crystal; symmetry; case; theory; calculated largest eigenvalue gap in the neighborhood of the Fermi level [eV]; calculated energy of the lowest unoccupied state relative to the highest occupied state [eV]
Se₂S; P2₁; neutral V_Se (site 2 of 2), 48-site supercell; MVS; 0.937; 0.937